Simulation summary

We ran PBEsol on hexagonal IrB (iridium monoboride) [P-6m2, #187] and found that its density of states within about 0.4 eV of the Fermi level is 0.345 states/eV per atom.
We ran r²SCAN on neutral Ba on the Hg site in cubic Ba-Sr-Hg-Sn compound BaSrHgSn [F-43m, #216] (relative to the pure elements, supercell of 32 atoms) and found that its formation energy is 1.25 eV.
When neutral Mg on the Rh site (next to 4 In and 4 Mg) in orthorhombic Mg-Rh-In compound Mg$_2$Rh$_3$In [Cmmm, #65] (periodic cell with 54 atoms) is calculated with HSE06, the density of states within about 0.4 eV of the Fermi level is 0.285 states/eV per atom.
When orthorhombic Ca$_2$Zn$_2$PS$_2$Cl [Imm2, #44] is calculated with r²SCAN, the mean distance from Zn to its 6 nearest neighbours is 2.845 Å.
We ran PBEsol+DMFT on Fe substituting for V in Ba2VS4 [I4/mmm] (1 in 5) and found that its largest lasting moment of a d shell in the paramagnet is 2.900 μB and its largest instantaneous moment of a d shell is 3.062 μB.
When the (10-10) face of trigonal rubidium lithium rhodium bromide (Rb$_2$LiRhBr$_6$) [P-3m1, #164] (film thickness 6.3 Å) is calculated with r2SCAN+rVV10, the ionization potential is 5.50 eV.
When Pt incorporated on the Cu sublattice in tetra-auricupride (AuCu) (on 1 of 16 sublattice sites) is calculated with PBEsol, the density of states within about 0.4 eV of the Fermi level is 0.297 states/eV per atom.
We ran r²SCAN on neutral Ag on the Mg site in orthorhombic Mg-Y-Ag compound Mg$_2$YAg [Cmcm, #63] (periodic cell with 32 atoms) and found that its mean outward shift of the defect site's first shell of neighbours is -0.040 Å and its largest shift of a host atom is 0.101 Å.
When Si incorporated on the Ga sublattice in trigonal cobalt gallium germanide (Co$_2$Ga$_2$Ge) [P-3m1, #164] (on 1 of 12 sublattice sites) is calculated with HSE06, the density of states within about 0.4 eV of the Fermi level is 0.405 states/eV per atom.
We ran PBEsol on rhombohedral MgGa$_2$O$_4$ (magnesium gallium oxide) [R3m, #160] and found that its highest zone-centre vibration of the computed cell is 697.4 cm⁻¹.
When a (100) film of barium cobalt silicide (BaCoSi$_2$) (~10 Å thick, indexed on the ordered crystal's axes, outermost Ba replaced by La) is calculated with r²SCAN, the work function is 3.58 eV.
We ran r2SCAN+D3(BJ) on Sb substituting for S (site 1 of 4) in Ga5Al3Se4S4 [P3m1] (1 in 12) and found that its substitution energy is 3.16 eV.
We ran r2SCAN+rVV10+SOC on a neutral Sb vacancy in RhZnSb [F-43m] (24-atom cell) and found that its density of states within about 0.4 eV of the Fermi level is 0.509 states/eV per atom.
We ran HSE06 on a neutral La vacancy in La6SnO12 [R-3] (38-atom cell, from the pure elements) (remark: doubtful: it includes the strain energy of another functional's geometry) and found that its formation energy is 16.15 eV.
When the (11-20) surface of BaSiF6 [R-3m] (7.2 Å film) is calculated with PBEsol, the surface energy is 0.25 J/m2.
We ran HSE06 on the (10-10) face of rhombohedral MgPb$_3$S$_2$Se$_2$ [R-3m, #166] (film thickness 5.9 Å) and found that its calculated band gap is 1.42 eV.